crystal & symmetry & system & functional & result & measured \\
\hline
ZrSiO$_4$ & No. 216 & - & SCAN & theoretical smallest valence-to-conduction band gap at the same k-point 5.382 eV & - \\
vacancy-ordered double perovskite Cs$_2$MoCl$_6$ & - & - & DFT (PBE) & N(E) within ~0.2 eV of E$_F$ 0.764 states/eV per atom; DOS spin polarization near E$_F$ 100 %; G$_{VRH}$ 3.64 GPa; Hill-averaged Young's modulus 9.60 GPa; c$_{11}$ 11.85 GPa; c$_{12}$ 7.37 GPa & - \\
chalcopyrite CuGaSe2 & I-42d & - & hybrid DFT (HSE06) & theoretical smallest valence-to-conduction band gap at the same k-point 1.117 eV & band gap 1.7 eV (chalcopyrite) \\
Fe$_2$SbCl & - & two-dimensional structure, on the lattice of Fe2AsCl & DFT (PBE) & N(E) within ~0.2 eV of E$_F$ 0.397 states/eV per atom; DOS spin polarization near E$_F$ 23.25 %; maximum atom-resolved spin moment 2.483 μ_B & - \\
AlB2-type ScB2 & P6/mmm & -1.5% uniaxial strain along [1-100] & MACE-MPA-0 (machine-learned potential) & strain energy per atom 3.268 meV per atom; uniaxial stress (tension positive) -6.989 GPa & - \\
YMn3V3Ge6 & P6mm, no. 183 & same cell size and shape as YMn3Nb3Ge6 & DFT (PBEsol) & N(E) within ~0.4 eV of E$_F$ 0.637 states/eV per atom; DOS spin polarization near E$_F$ 2.80 %; maximum atom-resolved spin moment 2.224 μ_B & - \\
LiPb & No. 59 & - & DFT (PBEsol) & N(E) within ~0.4 eV of E$_F$ 0.371 states/eV per atom & - \\
GaYSb$_2$ & No. 156 & - & PET-MAD-S 1.6+D3(BJ) (machine-learned potential) & formation energy -0.37 eV/atom & - \\